{"formula": "HF assisted by trifluoroacetic acid at T = 220 °C and P = 20000 Pa", "xc": "B3LYP-D3(BJ) saddle energies with OrbMol vibrations in Eyring rates", "remark": "the pressure is the additive's, beside 1,000 Pa of HF", "helper-mediated fraction of the overall rate on nitride": 1, "log₁₀ of the etch rate R_nitride in nm·min⁻¹": -0.72, "base-10 logarithm of the selectivity for nitride": 5.61}